Q: What does r2SCAN+rVV10 + transition-state theory with a kT/h prefactor give for missing O atom near the interface of amorphous SiO2 with amorphous InGaZnO4, atomistic model 2 (5.4 Å into the amorphous SiO2 from interface 1, total charge 0, reaction: Si-Si + H2O → Si-OH + H-Si) (remark: one path at one site in one model; may include a change elsewhere in the stack; not checked against measurements)?
A: The lg(k_f/s⁻¹), ZPE-corrected, at 125 °C is -16.0, the lg(k_f/s⁻¹), ZPE-corrected, at 400 °C is -3.9, the log10(k_reverse [s⁻¹]) at 125 °C, incl. ZPE is -16.9 and the log10(k_reverse [s⁻¹]) at 400 °C, incl. ZPE is -4.5.

Q: What does LAK on r2SCAN geometries give for an O atom (bonded to 4 In; 3.10 Å from the defect) at an O vacancy (charge +2; the missing O was bonded to 3 In and 1 Ga; nearest metals Ga at 2.1 Å, In at 2.5 Å, In at 2.5 Å, In at 2.7 Å and In at 3.3 Å) in amorphous In-Ga-Zn oxide (In:Ga:Zn = 3:1:1) (remark: such values missed their lab check; a learned potential made the glass)?
A: The nuclear quadrupole coupling constant C_Q of ¹⁷O is 1.72 MHz.

Task: estimate the r2SCAN on r2SCAN+rVV10 geometries result for a free-standing (011) slab of polar orthorhombic (Pca21) ZrO2 with 8 cation layers (polar axis along c, 2 H2O adsorbed on each surface and 1 H⁺ transferred from the positive to the negative surface per 38 Å² cell) (remark: not checked against measurements; sensitive to the arrangement of H).
Answer: vacuum level difference between the polar faces (positive minus negative) 1.13 eV

Task: estimate the HISS result for a carbon dangling bond back-bonded to three silicon atoms near the interface of Al2O3 with the (0001) face of 4H-SiC (0.9 Å into the 4H-SiC from interface 2, the C face, (000-1), of 4H-SiC against Al2O3, total charge +1, reaction: among the atoms of C-H + H in a bond of the channel, a step that breaks C-Si, C-H and Al-H and forms C-H and C-Al) (remark: one path at one site in one model; a more direct path may be much lower; the same calculation in HSE06 missed its lab check).
Answer: energy of the transition state relative to the neutral dangling bond alone, H2 in the gas and a hole at the valence edge of 4H-SiC -1.16 eV

Task: estimate the r2SCAN+rVV10 result for (0001)-oriented wurtzite Al0.67Sc0.33N between shorted (111)-oriented aluminum electrodes (8 cation planes thick, ordered alloy with zigzag chains of the rarer cation, fcc Al strained to fit the film, abrupt single-domain model, with 1 N added for each outermost cation at its top interface, polarized toward the top interface, at the interface that the polarization points toward) (remark: not checked against measurements; an electrode reconstructed).
Answer: areal density of contacts between nitrogen in the film and aluminum in the electrode 36.2 per nm², minimum d(N–Al) across the interface (film N, electrode Al) 1.89 Å, average N–Al contact length (N in the film, Al in the electrode) 1.99 Å, contact density N/A for Al(film)–Al(electrode) pairs 7.2 per nm², d_min(film Al–electrode Al) 2.72 Å and ⟨d⟩ of Al(film)–Al(electrode) contacts 2.72 Å

Task: estimate the optB88-vdW on rev-vdW-DF2 geometries result for an ordered monolayer of the aminosilane C14H16F17NSi (O-H* + R-SiMe2(NMe2) → O-SiMe2R* + HNMe2, R = 1H,1H,2H,2H-perfluorodecyl) on hydroxylated α-cristobalite SiO2(101) with 4.9 OH/nm² as single silanols (surface density 2.45 molecules per nm², 2 in each cell) (remark: not checked against measurements).
Answer: energy of reaction per attached molecule starting from the unfunctionalised substrate and the gas (negative if downhill) -1.95 eV

Q: What does r²SCAN give for an O atom (bonded to 1 In, 1 Ga and 1 Zn; to 2 In and 1 Ga without the defect; 3.81 Å from the defect) at an O vacancy holding one H (charge -1; as H on metal; the missing O was bonded to 3 In and 1 Zn; nearest metals Zn at 1.8 Å, In at 2.2 Å, In at 2.7 Å, In at 2.8 Å and In at 3.4 Å) in amorphous In-Ga-Zn oxide (In:Ga:Zn = 2:1:1) (remark: such values missed their lab check; a learned potential made the glass; it may ionize in a larger cell; metals trap two of the electrons, and in HSE06 such forms are almost never as stable as charge +1; the sign means little, as η is near 1)?
A: The nuclear quadrupole coupling constant C_Q of ¹⁷O is 3.54 MHz and the EFG asymmetry parameter η is 0.97.

Q: What does PBEsol on r2SCAN+rVV10 geometries give for TiO2:Zn (rutile, 2 Zn_Ti + 2 V_O in 8 f.u.) (most stable configuration found, cell and ions fully relaxed, P1 symmetry, ideal rutile axes (a ≤ b)) (remark: this method missed its lab check; the rutile cell is probably only metastable)?
A: The optical relative permittivity parallel to a is 5.68, the high-frequency dielectric constant along b is 5.66 and the optical-frequency dielectric constant for E ∥ c is 6.16.

Task: estimate the PBEsol on HSE06 geometries result for the mean line of the regular N atoms inside the amorphous Si3N4 in a stack of amorphous Si3N4 capped with amorphous Al2O3 (remark: one small model of the interface).
Answer: standard deviation of per-atom N 1s shifts in the initial-state approximation 0.52 eV

Q: What does RPBE//rev-vdW-DF2 give for the reaction Al(N(CH3)2)(Cp)* → Al(Cp)* + N(CH3)2* on Al-terminated RuAl(100) (remark: this method puts whole depositions too far uphill)?
A: The energy change of the surface reaction, each species adsorbed on its own is 0.37 eV.

Task: estimate the PBE0-D3(BJ) on r2SCAN+rVV10 geometries result for the reaction Si-Si + HF → Si-F + H-Si of one molecule with one Si-Si bond in amorphous H12Si108 (a-Si:H, 10 at.% H) (at one 2.43 Å bond picked for a low product, with the attacked Si bonded to 4 Si, and the leaving Si to 4 Si at angles of 62°, 91° and 119° to the bond) (remark: a learned potential made the glass; the highest of 2 saddles).
Answer: computed electronic gap of the cell at k = 0 in the transition state (TS) 2.21 eV

Q: What does PBE0-D3(BJ)/SMD//B3LYP-D4 give for F⁻-induced Ge–Si bond scission in the SiGe model cluster GeH(SiH3)(OH)-SiH3 in water (extra explicit H2O: 3, etchant: 1 mol/L, pathway: direct, no adduct) (remark: this method missed its lab check; ωB97M-V's barriers for Ge and SiGe are far above those from measured etch rates)?
A: The Δ‡G at 25 °C (greatest increase from the reactants or any preceding local minimum) is 139.0 kJ/mol and the log₁₀(k_TST/s⁻¹) per bond (25 °C, [etchant] = 1 M) is -11.6.

Task: estimate the HSE06 (relaxed in HSE06) result for N on O's site in amorphous In-Ga oxide (In:Ga = 1:1) (at an O site originally bonded to Ga at 1.83 Å, In at 2.11 Å, In at 2.16 Å) (remark: a learned potential made the glass; not checked against measurements, and a related check on crystals missed; one site in one model).
Answer: defect correlation energy U_eff 0.10 eV

Q: What does harmonic transition-state theory on r2SCAN+rVV10//rev-vdW-DF2 give for NbI5* + Si* → NbI4* + SiI* on Si-terminated NbSi2(10-12) (remark: the same calculation in rev-vdW-DF2 missed its lab check on barriers; only an estimate, as no saddle converged)?
A: The lg(k_f/s⁻¹) at 200 °C, site-normalised, unit coverages is 5.7, the lg(k_f/s⁻¹) at 300 °C, site-normalised, unit coverages is 7.0 and the lg(k_f/s⁻¹) at 400 °C, site-normalised, unit coverages is 7.8.

Q: What does optB88-vdW//rev-vdW-DF2 give for the reaction SiHCl* → SiCl* + H* on Mo(110) (remark: not checked against measurements)?
A: The energy change of the surface reaction, each species adsorbed on its own is -0.47 eV.

Task: estimate the rev-vdW-DF2 result for Ni(tmeda)Cl2 adsorbed on Ni(111) (tmeda: tetramethylethylenediamine) (remark: some starts fell apart, so it may be short-lived).
Answer: change in zero-point energy upon adsorption -0.04 eV, net QTAIM charge on the adsorbate -0.22 e, ΔWF on adsorption, 1.32 nm² per adsorbate -1.85 eV and highest-frequency harmonic mode of the adsorbate 3054 cm^-1